DFT results

We ran binary-encounter-Bethe (BEB) theory on Hartree-Fock orbitals with an ωB97M-V threshold on gaseous Ti(NEtMe) (name: (ethylmethylamido)titanium) (remark: not checked against measurements; Hartree-Fock's electronic state may differ from DFT's; a ground state's spin is unsure) and found that its total ionization cross section at an incident electron energy of 50 eV is 14.6 Å², its total ionization cross section at an incident electron energy of 70 eV is 15.1 Å², its total ionization cross section at an incident electron energy of 100 eV is 14.6 Å², its total ionization cross section at an incident electron energy of 200 eV is 11.5 Å², its total ionization cross section at an incident electron energy of 500 eV is 6.73 Å² and its total ionization cross section at an incident electron energy of 1000 eV is 4.09 Å².